DFT results

With LDA, we obtain for Hf0.5Zr0.5O2 (polar orthorhombic Pca2₁) doped with Pb on 9.38% of the cation sublattice and charge-balanced by vacancies on 4.69% of O sites (zero stress, single Zr15Hf14Pb3O61 SQS, single domain, axis 1 ∥ long axis, axis 3 ∥ P (fluorite reference)) (remark: not checked against measurements) a piezoelectric charge constant d33 of -3.8 pm/V, a piezoelectric charge constant d31 of -0.2 pm/V, a piezoelectric charge constant d32 of -6.1 pm/V, a piezoelectric charge constant d15 of -2.2 pm/V, a piezoelectric charge constant d24 of 9.0 pm/V and an effective piezoelectric coefficient d33,f of a clamped film along c of -5.66 pm/V.
With r²SCAN+rVV10, we obtain for the etch step (*O)3Si(OSi(CH3)3) + HF(g) → (*O)3SiF + Si(CH3)3(OH)(g) (HF replacing OSi(CH3)3) on amorphous SiO2 bearing 2.1 trimethylsiloxy groups and 2.1 OH groups per nm² (initial d(Si-O) = 1.59, 1.61, 1.65, 1.65 Å at the reacting Si, 1.59 Å bond broken, cell area 1.45 nm²) (remark: this method missed its lab check on barriers; one patch of a glass that a learned potential made; one site of one small amorphous model) an activation energy from the adsorbed state of 1.09 eV, a transition-state energy relative to the separated reactants of 0.58 eV and a backward activation energy E_a,b (adsorbed products as reference) of 1.01 eV.